Hf3S2SeTe3 (space group P31m, no. 157), nanosheet, 2 ML by r2SCAN+D3(BJ) → mean distance to the nearest neighbour 2.666 Å, height between the outermost atoms 9.780 Å, mean spacing of the layers 6.458 Å